{"formula": "(010) MgCd₂STe₂ surface", "sg": "Cm, monoclinic", "case": "4.4 Å slab", "xc": "r2SCAN+D3(BJ)-ATM", "ionization potential (IP) [eV]": 6.06}
{"formula": "(112̄0) RbGeO₆I surface", "sg": "P312, trigonal", "case": "7.6 Å slab", "xc": "r2SCAN", "E_vac − E_CBM [eV]": 5.26}